Computed values

| crystal | case | functional | remark | (-2/-3) charge transition level above the VBM of monolayer MoS2 [eV] |
|---|---|---|---|---|
| Mo vacancy (V_Mo) close to the interface between amorphous SiO2 and the underlying monolayer MoS2 | interface 1, 3.1 Å into the single-layer MoS2, bonded to 6 S | TASK | one site in one model; one charge is only metastable; includes a wider rearrangement of the stack; the carrier is trapped on other atoms nearby; not converged with the cell's size; a broken-symmetry spin state; the same calculation in HSE06 missed its lab check | 2.25 |